Relaxed structures from a DFT study of interstitial N at the 1/2⟨110⟩ edge dislocation in Ag (Fm-3m)

They can include metastable forms and reference structures, such as a clean host or a free molecule. Learned potentials proposed many of the starting structures, and made any amorphous part.

The defect in the dipole's cell (Ag744N), relaxed in PBEsol with the first 498 atoms held:
745
Lattice="44.7243 0 0 0.0742 28.0606 2.4825 0 0 9.93" pbc="T T T"
Ag 17.828 1.309 0.727
Ag 5.831 1.37 0.713
Ag 8.823 1.406 0.7
Ag 11.834 1.407 0.698
Ag 14.84 1.382 0.706
Ag 21.371 8.113 0.733
Ag 23.794 1.052 0.793
Ag 20.813 1.187 0.76
Ag 2.205 8.219 0.763
Ag 18.615 8.267 0.823
Ag 4.942 8.344 0.886
Ag 15.89 8.344 0.969
Ag 7.666 8.354 1.034
Ag 10.408 8.318 1.119
Ag 13.159 8.323 1.093
Ag 7.291 3.689 1.427
Ag 10.323 3.689 1.405
Ag 13.361 3.683 1.412
Ag 16.388 3.652 1.448
Ag 22.384 3.413 1.539
Ag 19.396 3.549 1.497
Ag 4.277 3.631 1.471
Ag 28.517 10.221 1.529
Ag 31.339 10.193 1.513
Ag 34.165 10.188 1.512
Ag 36.99 10.206 1.524
Ag 39.812 10.262 1.542
Ag 25.353 3.294 1.567
Ag 25.702 10.288 1.553
Ag 22.903 10.407 1.585
Ag 42.62 10.367 1.566
Ag 0.684 10.513 1.605
Ag 20.121 10.562 1.635
Ag 25.831 17.373 1.585
Ag 3.462 10.659 1.667
Ag 6.243 10.733 1.748
Ag 17.342 10.686 1.708
Ag 23.053 17.515 1.652
Ag 3.353 17.748 1.724
Ag 20.268 17.665 1.696
Ag 6.171 17.817 1.743
Ag 14.646 17.824 1.748
Ag 17.464 17.769 1.726
Ag 9.02 10.729 1.817
Ag 11.79 10.718 1.832
Ag 14.562 10.723 1.789
Ag 8.997 17.844 1.758
Ag 11.822 17.844 1.761
Ag 8.808 5.973 2.09
Ag 11.844 5.965 2.076
Ag 14.892 5.957 2.115
Ag 17.975 5.896 2.209
Ag 5.738 5.956 2.161
Ag 23.972 5.651 2.331
Ag 21.005 5.773 2.288
Ag 2.676 5.865 2.253
Ag 32.761 12.556 2.338
Ag 27.299 19.698 2.344
Ag 26.904 5.562 2.354
Ag 27.154 12.611 2.386
Ag 29.958 12.569 2.353
Ag 35.565 12.558 2.35
Ag 38.371 12.588 2.378
Ag 24.356 12.707 2.422
Ag 41.173 12.672 2.41
Ag 43.964 12.809 2.443
Ag 7.437 27.154 2.445
Ag 10.408 27.176 2.444
Ag 13.383 27.163 2.445
Ag 21.567 12.853 2.458
Ag 2.026 12.96 2.481
Ag 18.78 12.996 2.5
Ag 4.818 13.067 2.527
Ag 24.57 19.807 2.48
Ag 25.29 26.754 2.535
Ag 22.306 26.885 2.501
Ag 19.326 27.015 2.471
Ag 4.472 27.089 2.455
Ag 16.354 27.112 2.452
Ag 7.614 13.105 2.576
Ag 10.404 13.104 2.605
Ag 13.193 13.098 2.594
Ag 15.985 13.076 2.55
Ag 21.801 19.961 2.551
Ag 4.688 20.14 2.578
Ag 18.983 20.08 2.573
Ag 7.549 20.188 2.581
Ag 10.413 20.203 2.584
Ag 13.275 20.193 2.583
Ag 16.134 20.155 2.579
Ag 4.34 1.331 3.207
Ag 19.32 1.252 3.226
Ag 7.325 1.394 3.187
Ag 10.328 1.41 3.181
Ag 13.339 1.399 3.183
Ag 16.335 1.353 3.197
Ag 31.307 7.837 3.17
Ag 25.595 7.933 3.179
Ag 28.447 7.867 3.174
Ag 22.768 8.042 3.195
Ag 42.737 8.008 3.181
Ag 0.821 8.142 3.21
Ag 28.582 14.949 3.192
Ag 31.373 14.935 3.154
Ag 25.787 15.014 3.243
Ag 25.282 0.993 3.289
Ag 22.304 1.118 3.26
Ag 19.987 8.192 3.252
Ag 3.578 8.291 3.299
Ag 22.998 15.146 3.287
Ag 42.539 15.107 3.282
Ag 0.601 15.26 3.319
Ag 20.211 15.298 3.324
Ag 17.251 8.322 3.375
Ag 6.304 8.363 3.445
Ag 3.395 15.386 3.351
Ag 17.415 15.407 3.36
Ag 6.198 15.457 3.383
Ag 9.004 15.478 3.409
Ag 11.808 15.476 3.415
Ag 14.612 15.46 3.395
Ag 20.63 22.358 3.43
Ag 6.052 22.502 3.391
Ag 8.961 22.537 3.387
Ag 11.866 22.54 3.388
Ag 14.774 22.515 3.392
Ag 17.692 22.455 3.404
Ag 14.527 8.338 3.522
Ag 23.609 22.231 3.481
Ag 9.034 8.334 3.572
Ag 11.785 8.315 3.603
Ag 5.781 3.67 3.93
Ag 8.806 3.692 3.894
Ag 11.843 3.686 3.887
Ag 14.876 3.675 3.91
Ag 23.871 3.349 4.037
Ag 20.892 3.481 4.002
Ag 2.778 3.575 3.977
Ag 17.894 3.609 3.955
Ag 27.108 10.249 4.022
Ag 29.928 10.204 4.002
Ag 32.752 10.188 3.993
Ag 35.578 10.193 3.999
Ag 38.402 10.228 4.015
Ag 24.3 10.341 4.05
Ag 41.218 10.309 4.035
Ag 27.222 17.332 4.026
Ag 26.83 3.249 4.058
Ag 44.016 10.436 4.065
Ag 21.511 10.482 4.09
Ag 2.073 10.59 4.115
Ag 24.442 17.438 4.104
Ag 18.733 10.634 4.151
Ag 4.852 10.708 4.189
Ag 15.952 10.715 4.233
Ag 21.663 17.594 4.159
Ag 1.949 17.695 4.195
Ag 18.868 17.723 4.195
Ag 4.76 17.789 4.216
Ag 7.584 17.835 4.234
Ag 10.41 17.846 4.244
Ag 13.234 17.837 4.239
Ag 16.056 17.802 4.22
Ag 22.225 24.591 4.223
Ag 19.252 24.716 4.192
Ag 4.529 24.784 4.176
Ag 7.472 24.844 4.168
Ag 16.298 24.805 4.175
Ag 10.412 24.866 4.168
Ag 13.353 24.854 4.169
Ag 7.633 10.738 4.27
Ag 10.406 10.721 4.314
Ag 13.175 10.72 4.3
Ag 25.218 24.456 4.268
Ag 16.433 5.937 4.64
Ag 7.278 5.972 4.6
Ag 10.327 5.968 4.559
Ag 13.363 5.963 4.571
Ag 19.499 5.839 4.736
Ag 4.199 5.92 4.693
Ag 28.363 5.532 4.842
Ag 25.441 5.602 4.827
Ag 22.495 5.708 4.795
Ag 1.173 5.801 4.769
Ag 31.359 12.56 4.825
Ag 34.163 12.555 4.823
Ag 36.968 12.568 4.845
Ag 28.556 12.584 4.85
Ag 39.773 12.623 4.877
Ag 25.754 12.651 4.886
Ag 42.57 12.736 4.909
Ag 22.96 12.776 4.922
Ag 0.633 12.886 4.944
Ag 25.937 19.738 4.901
Ag 5.954 27.127 4.931
Ag 14.869 27.143 4.93
Ag 17.839 27.069 4.942
Ag 8.922 27.17 4.926
Ag 11.896 27.174 4.927
Ag 20.174 12.93 4.96
Ag 3.421 13.022 4.986
Ag 17.383 13.045 5.007
Ag 6.216 13.094 5.035
Ag 23.192 19.886 5.006
Ag 20.397 20.026 5.048
Ag 23.798 26.817 5.001
Ag 20.815 26.952 4.968
Ag 9.01 13.107 5.078
Ag 11.798 13.101 5.087
Ag 14.588 13.092 5.058
Ag 3.261 20.101 5.06
Ag 17.561 20.123 5.059
Ag 6.118 20.168 5.062
Ag 8.981 20.199 5.065
Ag 11.844 20.201 5.067
Ag 14.705 20.178 5.064
Ag 32.767 14.932 5.63
Ag 20.813 1.187 5.725
Ag 17.828 1.309 5.692
Ag 5.831 1.37 5.678
Ag 8.823 1.406 5.665
Ag 11.834 1.407 5.663
Ag 14.84 1.382 5.671
Ag 29.877 7.848 5.654
Ag 27.019 7.895 5.659
Ag 24.177 7.982 5.667
Ag 21.371 8.113 5.698
Ag 44.147 8.07 5.673
Ag 2.206 8.219 5.728
Ag 29.979 14.938 5.652
Ag 27.184 14.973 5.7
Ag 24.391 15.073 5.749
Ag 23.794 1.052 5.758
Ag 18.615 8.267 5.788
Ag 21.605 15.224 5.789
Ag 43.932 15.184 5.784
Ag 1.997 15.329 5.818
Ag 4.796 15.429 5.849
Ag 18.814 15.36 5.824
Ag 4.942 8.344 5.851
Ag 15.89 8.344 5.934
Ag 16.013 15.44 5.86
Ag 7.601 15.472 5.88
Ag 10.407 15.479 5.898
Ag 13.21 15.471 5.89
Ag 22.113 22.297 5.934
Ag 19.157 22.411 5.897
Ag 4.594 22.471 5.879
Ag 7.507 22.523 5.871
Ag 10.414 22.542 5.87
Ag 13.32 22.531 5.872
Ag 16.231 22.489 5.879
Ag 7.666 8.354 5.999
Ag 25.123 22.168 6.002
Ag 10.408 8.318 6.084
Ag 13.159 8.323 6.058
Ag 4.277 3.631 6.436
Ag 7.291 3.689 6.392
Ag 10.324 3.689 6.37
Ag 13.361 3.683 6.378
Ag 16.388 3.652 6.413
Ag 25.353 3.294 6.532
Ag 22.384 3.413 6.504
Ag 19.396 3.549 6.462
Ag 28.517 10.221 6.494
Ag 31.34 10.193 6.478
Ag 34.165 10.188 6.477
Ag 36.99 10.206 6.489
Ag 25.702 10.289 6.518
Ag 39.812 10.262 6.507
Ag 42.62 10.367 6.531
Ag 28.612 17.314 6.467
Ag 25.831 17.373 6.55
Ag 22.903 10.407 6.55
Ag 0.684 10.512 6.57
Ag 20.121 10.562 6.6
Ag 3.462 10.659 6.632
Ag 23.053 17.515 6.617
Ag 8.942 24.859 6.65
Ag 6.243 10.733 6.713
Ag 17.343 10.687 6.673
Ag 3.353 17.748 6.689
Ag 20.268 17.665 6.661
Ag 6.171 17.817 6.708
Ag 8.997 17.844 6.723
Ag 11.822 17.844 6.725
Ag 14.646 17.824 6.713
Ag 17.464 17.769 6.691
Ag 23.719 24.522 6.727
Ag 20.736 24.657 6.689
Ag 6.001 24.819 6.653
Ag 14.825 24.834 6.654
Ag 17.773 24.765 6.664
Ag 11.883 24.864 6.651
Ag 9.02 10.73 6.781
Ag 11.79 10.718 6.797
Ag 14.563 10.723 6.754
Ag 11.843 5.965 7.041
Ag 5.738 5.956 7.126
Ag 8.807 5.973 7.055
Ag 14.893 5.957 7.08
Ag 2.676 5.865 7.218
Ag 17.974 5.896 7.174
Ag 26.904 5.562 7.319
Ag 23.972 5.651 7.296
Ag 21.005 5.773 7.252
Ag 29.958 12.569 7.318
Ag 32.761 12.556 7.303
Ag 35.565 12.558 7.314
Ag 38.371 12.589 7.343
Ag 27.299 19.698 7.309
Ag 27.154 12.611 7.351
Ag 24.356 12.707 7.386
Ag 41.173 12.673 7.375
Ag 43.964 12.809 7.408
Ag 21.567 12.853 7.423
Ag 2.026 12.96 7.446
Ag 24.57 19.807 7.445
Ag 19.326 27.015 7.436
Ag 4.472 27.089 7.42
Ag 16.354 27.112 7.416
Ag 7.437 27.154 7.41
Ag 10.408 27.176 7.409
Ag 13.383 27.163 7.411
Ag 18.78 12.996 7.465
Ag 4.818 13.067 7.492
Ag 7.614 13.105 7.541
Ag 15.985 13.076 7.515
Ag 21.801 19.961 7.516
Ag 4.688 20.14 7.543
Ag 18.983 20.08 7.538
Ag 7.549 20.188 7.546
Ag 10.413 20.203 7.549
Ag 13.275 20.193 7.548
Ag 16.134 20.155 7.544
Ag 25.29 26.754 7.5
Ag 22.306 26.885 7.466
Ag 10.404 13.104 7.57
Ag 13.192 13.098 7.559
Ag 10.327 1.41 8.146
Ag 13.339 1.398 8.148
Ag 31.307 7.837 8.135
Ag 25.595 7.933 8.144
Ag 28.447 7.867 8.139
Ag 42.737 8.008 8.146
Ag 31.374 14.934 8.119
Ag 22.304 1.118 8.225
Ag 4.34 1.331 8.172
Ag 19.32 1.252 8.191
Ag 7.325 1.394 8.152
Ag 16.335 1.353 8.162
Ag 22.768 8.043 8.16
Ag 0.821 8.142 8.175
Ag 19.987 8.192 8.217
Ag 28.582 14.949 8.157
Ag 25.787 15.014 8.208
Ag 42.539 15.107 8.247
Ag 25.282 0.993 8.254
Ag 3.578 8.291 8.264
Ag 17.251 8.322 8.34
Ag 22.998 15.146 8.252
Ag 0.601 15.26 8.284
Ag 20.211 15.298 8.289
Ag 3.395 15.386 8.316
Ag 17.414 15.407 8.325
Ag 6.198 15.457 8.348
Ag 6.304 8.363 8.41
Ag 9.004 15.478 8.374
Ag 11.808 15.476 8.38
Ag 14.612 15.46 8.36
Ag 23.609 22.231 8.445
Ag 20.63 22.358 8.395
Ag 6.052 22.502 8.356
Ag 8.961 22.537 8.352
Ag 11.866 22.54 8.353
Ag 14.774 22.515 8.357
Ag 17.692 22.455 8.369
Ag 9.034 8.333 8.537
Ag 14.527 8.338 8.487
Ag 11.785 8.315 8.568
Ag 2.778 3.575 8.942
Ag 17.894 3.609 8.92
Ag 5.782 3.67 8.895
Ag 8.805 3.692 8.86
Ag 11.843 3.686 8.852
Ag 14.877 3.675 8.874
Ag 26.83 3.249 9.023
Ag 23.871 3.349 9.002
Ag 20.893 3.481 8.967
Ag 27.108 10.249 8.987
Ag 29.928 10.204 8.967
Ag 32.752 10.188 8.958
Ag 35.578 10.193 8.964
Ag 38.402 10.228 8.98
Ag 24.3 10.341 9.015
Ag 41.218 10.309 9
Ag 44.016 10.436 9.03
Ag 27.222 17.332 8.99
Ag 21.51 10.483 9.055
Ag 2.073 10.59 9.08
Ag 18.732 10.634 9.116
Ag 24.442 17.438 9.068
Ag 21.663 17.594 9.123
Ag 4.529 24.783 9.141
Ag 7.472 24.844 9.133
Ag 16.298 24.805 9.14
Ag 10.413 24.866 9.133
Ag 13.353 24.854 9.134
Ag 4.852 10.708 9.154
Ag 7.633 10.737 9.235
Ag 15.952 10.715 9.198
Ag 1.949 17.695 9.159
Ag 18.868 17.723 9.159
Ag 4.761 17.789 9.18
Ag 7.584 17.835 9.198
Ag 10.41 17.847 9.208
Ag 13.234 17.837 9.203
Ag 16.056 17.802 9.184
Ag 25.218 24.456 9.233
Ag 22.225 24.591 9.188
Ag 19.252 24.716 9.157
Ag 10.405 10.721 9.279
Ag 13.175 10.721 9.265
Ag 10.328 5.968 9.524
Ag 13.363 5.963 9.535
Ag 16.434 5.937 9.606
Ag 7.278 5.973 9.566
Ag 1.173 5.801 9.734
Ag 19.5 5.839 9.701
Ag 4.199 5.92 9.658
Ag 28.363 5.532 9.807
Ag 25.441 5.602 9.792
Ag 22.495 5.708 9.76
Ag 28.556 12.584 9.816
Ag 31.36 12.56 9.79
Ag 34.163 12.555 9.788
Ag 36.968 12.568 9.81
Ag 39.773 12.623 9.842
Ag 25.754 12.651 9.851
Ag 42.57 12.736 9.874
Ag 22.961 12.776 9.887
Ag 0.633 12.886 9.909
Ag 20.174 12.93 9.925
Ag 25.937 19.739 9.865
Ag 20.815 26.952 9.932
Ag 5.954 27.127 9.895
Ag 14.869 27.143 9.894
Ag 17.839 27.069 9.906
Ag 8.921 27.17 9.89
Ag 11.896 27.174 9.892
Ag 3.421 13.022 9.951
Ag 17.383 13.045 9.972
Ag 6.216 13.094 10
Ag 9.01 13.106 10.043
Ag 14.588 13.092 10.023
Ag 23.192 19.886 9.97
Ag 20.397 20.026 10.012
Ag 3.261 20.101 10.024
Ag 17.561 20.123 10.023
Ag 6.118 20.168 10.026
Ag 8.981 20.199 10.029
Ag 11.844 20.201 10.031
Ag 14.705 20.178 10.028
Ag 23.798 26.817 9.965
Ag 11.798 13.101 10.052
Ag 29.877 7.848 10.619
Ag 27.019 7.895 10.624
Ag 24.177 7.982 10.632
Ag 44.147 8.07 10.638
Ag 29.979 14.938 10.616
Ag 32.767 14.932 10.595
Ag 27.184 14.973 10.664
Ag 24.391 15.073 10.713
Ag 43.932 15.184 10.748
Ag 21.605 15.224 10.753
Ag 1.997 15.329 10.782
Ag 4.796 15.429 10.813
Ag 16.014 15.439 10.824
Ag 18.814 15.36 10.788
Ag 7.601 15.472 10.844
Ag 4.595 22.471 10.843
Ag 7.507 22.523 10.835
Ag 10.414 22.542 10.834
Ag 13.32 22.531 10.836
Ag 16.231 22.489 10.843
Ag 10.406 15.479 10.862
Ag 13.21 15.471 10.854
Ag 22.113 22.297 10.898
Ag 19.158 22.411 10.861
Ag 25.123 22.168 10.966
Ag 28.612 17.314 11.432
Ag 6.002 24.819 11.617
Ag 14.825 24.834 11.618
Ag 17.773 24.765 11.628
Ag 8.943 24.859 11.614
Ag 11.883 24.864 11.615
Ag 23.719 24.522 11.691
Ag 20.736 24.657 11.653
Ag 2.854 1.279 0.74
Ag 26.765 0.946 0.817
Ag 29.731 0.885 0.826
Ag 32.696 0.87 0.82
Ag 35.661 0.901 0.832
Ag 38.674 0.952 0.825
Ag 41.632 1.03 0.792
Ag 44.601 1.152 0.771
Ag 43.036 3.382 1.549
Ag 1.286 3.511 1.516
Ag 28.301 3.217 1.581
Ag 31.242 3.181 1.585
Ag 34.178 3.186 1.581
Ag 37.128 3.212 1.577
Ag 40.083 3.285 1.568
Ag 39.711 17.338 1.589
Ag 42.491 17.475 1.654
Ag 0.55 17.63 1.698
Ag 30.024 19.693 2.21
Ag 32.769 19.706 2.152
Ag 35.522 19.697 2.204
Ag 41.467 5.63 2.341
Ag 44.411 5.739 2.31
Ag 38.247 19.677 2.348
Ag 29.817 5.513 2.363
Ag 32.724 5.498 2.364
Ag 35.632 5.509 2.361
Ag 38.543 5.551 2.356
Ag 40.978 19.76 2.495
Ag 40.295 26.738 2.543
Ag 43.263 26.852 2.503
Ag 1.511 26.983 2.476
Ag 43.747 19.924 2.555
Ag 1.84 20.05 2.574
Ag 31.26 26.634 2.568
Ag 34.255 26.641 2.579
Ag 28.269 26.668 2.559
Ag 37.282 26.725 2.694
Ag 1.365 1.218 3.239
Ag 34.171 7.836 3.168
Ag 37.034 7.855 3.173
Ag 39.894 7.914 3.174
Ag 34.163 14.929 3.152
Ag 36.954 14.933 3.188
Ag 39.749 14.983 3.24
Ag 28.248 0.91 3.306
Ag 31.213 0.87 3.307
Ag 34.178 0.871 3.301
Ag 37.17 0.885 3.288
Ag 40.156 0.978 3.286
Ag 43.116 1.087 3.266
Ag 0.211 22.323 3.425
Ag 3.139 22.429 3.401
Ag 41.972 22.189 3.468
Ag 26.647 22.115 3.562
Ag 29.713 22.068 3.644
Ag 38.898 22.08 3.592
Ag 32.74 22.058 3.678
Ag 35.794 22.054 3.682
Ag 30 17.307 3.95
Ag 32.771 17.309 3.921
Ag 35.544 17.305 3.949
Ag 38.601 3.229 4.049
Ag 41.555 3.326 4.044
Ag 44.521 3.445 4.017
Ag 38.32 17.311 4.027
Ag 29.772 3.194 4.066
Ag 32.713 3.175 4.066
Ag 35.658 3.18 4.054
Ag 41.102 17.397 4.11
Ag 43.88 17.557 4.161
Ag 43.353 24.556 4.223
Ag 1.587 24.684 4.194
Ag 31.232 24.347 4.344
Ag 37.328 24.345 4.327
Ag 28.216 24.37 4.314
Ag 40.38 24.42 4.267
Ag 34.248 24.337 4.352
Ag 31.394 19.703 4.65
Ag 34.147 19.704 4.642
Ag 31.273 5.5 4.846
Ag 34.181 5.496 4.842
Ag 37.087 5.516 4.842
Ag 40 5.583 4.83
Ag 42.934 5.68 4.811
Ag 28.66 19.686 4.754
Ag 36.887 19.683 4.755
Ag 39.61 19.7 4.912
Ag 2.993 27.041 4.947
Ag 42.355 19.849 5.014
Ag 29.758 26.646 5.048
Ag 26.777 26.705 5.031
Ag 41.782 26.788 5
Ag 44.753 26.919 4.971
Ag 0.428 19.99 5.051
Ag 32.754 26.63 5.05
Ag 35.757 26.635 5.07
Ag 38.812 26.684 5.055
Ag 35.557 14.924 5.647
Ag 44.602 1.153 5.736
Ag 2.853 1.28 5.705
Ag 32.74 7.832 5.651
Ag 35.603 7.84 5.652
Ag 38.464 7.878 5.655
Ag 41.318 7.955 5.658
Ag 38.352 14.946 5.695
Ag 41.147 15.033 5.745
Ag 26.765 0.946 5.782
Ag 29.73 0.885 5.79
Ag 32.697 0.865 5.787
Ag 35.679 0.874 5.766
Ag 38.658 0.927 5.759
Ag 41.633 1.027 5.76
Ag 43.463 22.26 5.925
Ag 1.678 22.379 5.893
Ag 40.482 22.12 5.983
Ag 28.183 22.084 6.09
Ag 31.232 22.063 6.148
Ag 37.341 22.07 6.134
Ag 34.25 22.047 6.16
Ag 31.384 17.31 6.411
Ag 34.153 17.299 6.408
Ag 28.303 3.217 6.547
Ag 31.245 3.179 6.549
Ag 34.187 3.177 6.54
Ag 37.128 3.197 6.541
Ag 40.074 3.276 6.527
Ag 43.033 3.381 6.515
Ag 1.284 3.511 6.481
Ag 36.929 17.285 6.463
Ag 39.713 17.333 6.553
Ag 42.49 17.478 6.62
Ag 0.55 17.629 6.663
Ag 38.887 24.362 6.726
Ag 41.868 24.487 6.722
Ag 0.109 24.623 6.69
Ag 3.06 24.738 6.666
Ag 32.745 24.342 6.828
Ag 35.768 24.331 6.777
Ag 26.715 24.404 6.774
Ag 29.724 24.353 6.815
Ag 32.767 19.706 7.116
Ag 30.024 19.696 7.175
Ag 35.513 19.671 7.16
Ag 29.819 5.512 7.327
Ag 32.726 5.496 7.327
Ag 35.633 5.505 7.325
Ag 38.541 5.547 7.32
Ag 41.463 5.629 7.305
Ag 44.409 5.739 7.275
Ag 38.238 19.651 7.308
Ag 1.513 26.983 7.442
Ag 40.972 19.767 7.457
Ag 43.745 19.924 7.52
Ag 1.841 20.049 7.539
Ag 31.253 26.634 7.532
Ag 34.251 26.627 7.52
Ag 37.288 26.638 7.502
Ag 28.265 26.669 7.525
Ag 40.304 26.729 7.489
Ag 43.27 26.854 7.466
Ag 34.172 7.835 8.133
Ag 37.034 7.855 8.136
Ag 39.893 7.913 8.138
Ag 34.162 14.926 8.117
Ag 40.15 0.982 8.249
Ag 43.12 1.089 8.232
Ag 1.367 1.218 8.204
Ag 36.953 14.928 8.153
Ag 39.749 14.981 8.205
Ag 28.246 0.91 8.271
Ag 31.209 0.872 8.272
Ag 34.179 0.879 8.265
Ag 37.168 0.89 8.262
Ag 41.981 22.187 8.437
Ag 0.212 22.322 8.389
Ag 3.139 22.429 8.367
Ag 38.978 22.043 8.497
Ag 26.647 22.115 8.528
Ag 35.757 22.023 8.616
Ag 29.715 22.069 8.609
Ag 32.74 22.055 8.644
Ag 30 17.308 8.916
Ag 32.771 17.308 8.886
Ag 35.543 17.296 8.913
Ag 29.772 3.195 9.031
Ag 32.71 3.178 9.028
Ag 35.657 3.184 9.023
Ag 38.6 3.232 9.018
Ag 41.556 3.326 9.005
Ag 44.521 3.446 8.982
Ag 38.32 17.301 8.993
Ag 41.102 17.397 9.072
Ag 43.881 17.557 9.126
Ag 37.363 24.233 9.093
Ag 40.381 24.409 9.211
Ag 43.349 24.557 9.187
Ag 1.585 24.685 9.16
Ag 31.239 24.348 9.308
Ag 34.259 24.326 9.294
Ag 28.219 24.37 9.28
Ag 31.394 19.705 9.616
Ag 34.146 19.699 9.608
Ag 28.66 19.686 9.719
Ag 36.884 19.671 9.716
Ag 31.271 5.502 9.811
Ag 34.18 5.498 9.808
Ag 37.086 5.523 9.805
Ag 40.001 5.584 9.795
Ag 42.934 5.681 9.775
Ag 39.607 19.69 9.878
Ag 38.865 26.717 9.942
Ag 44.75 26.92 9.936
Ag 2.993 27.041 9.912
Ag 42.354 19.847 9.981
Ag 0.427 19.99 10.014
Ag 29.762 26.646 10.012
Ag 32.758 26.629 10.015
Ag 26.777 26.705 9.997
Ag 35.694 26.671 9.959
Ag 41.782 26.788 9.965
Ag 32.74 7.833 10.616
Ag 35.603 7.842 10.617
Ag 38.464 7.88 10.62
Ag 41.318 7.955 10.623
Ag 35.557 14.926 10.614
Ag 38.351 14.947 10.662
Ag 41.145 15.035 10.71
Ag 43.466 22.257 10.892
Ag 1.68 22.379 10.858
N 37.294 25.456 10.869
Ag 40.472 22.108 10.959
Ag 34.247 22.04 11.126
Ag 28.182 22.084 11.054
Ag 31.227 22.062 11.114
Ag 37.347 22.061 11.064
Ag 31.386 17.309 11.376
Ag 34.159 17.309 11.375
Ag 36.931 17.295 11.432
Ag 3.06 24.739 11.63
Ag 26.716 24.405 11.739
Ag 41.866 24.484 11.687
Ag 0.107 24.622 11.655
Ag 32.748 24.343 11.794
Ag 35.703 24.289 11.841
Ag 38.948 24.317 11.773
Ag 29.728 24.353 11.78
